Formula  System  Method  Remark  Result
amorphous Al2O3 with 7.2 OH per nm²  reaction O-H* + MoO2Cl2 → O-MoO2Cl* + HCl at a full inhibitor layer of HCOOH (bound by HCOOH + OH* → CHO2* + H2O; 4.5 per nm²), less one molecule per cell,, 1.11 nm² cell  r²SCAN+rVV10  an unconfirmed saddle; one patch of a glass that a learned potential made; the slab has a lower form  q_Bader of the reacting O atom at the transition state -1.44 e; q_Bader of the reacting H atom at the transition state 0.57 e; q_Bader of the reacting Mo atom at the transition state 2.60 e; q_Bader of the reacting Cl atom at the transition state -0.69 e
amorphous InGaZnO_x (In/Ga/Zn molar ratio 5/1/6)  In atom (with a share of the trapped electrons; neighbours O at 2.09, 2.12, 2.19 and 2.25 Å; nearest metal Zn at 3.02 Å; 2.27 Å from the defect) at an O vacancy (charge 0; the missing O was bonded to 2 In and 2 Zn; nearest metals Zn at 2.1 Å, In at 2.3 Å, Zn at 2.3 Å, In at 2.5 Å and Zn at 2.9 Å)  r2SCAN  a learned potential made the glass; it may ionize in a larger cell  change in atomic-sphere s occupancy Δns (same atom, with the defect minus without) 0.10